Compound & Case & Method & Remark & Result \\
\hline
bilayer of α-In2Se3-type Ga2S3 (fourfold side down) midway between AbBcA BcCaB and AbBcA CaAbC stacking & stacking notation starts at the bottom, capitals mark anions & r2SCAN+rVV10 & not checked against measurements & energy relative to AbBcA BcCaB stacking 14.92 meV per unit cell; interlayer spacing between the facing atomic planes 3.285 Å; electrostatic potential step (vacuum above minus below) -3152.2 mV \\
bilayer of α-In2Se3-type Ga2Se3 (fourfold side down) midway between AbBcA BcCaB and AbBcA CaAbC stacking & stacking notation starts at the bottom, capitals mark anions & rev-vdW-DF2 & not checked against measurements; rough, as the gap is nearly or fully closed; sensitive to the choice of valence shells & energy relative to AbBcA BcCaB stacking 21.64 meV per unit cell; interlayer spacing between the facing atomic planes 3.285 Å \\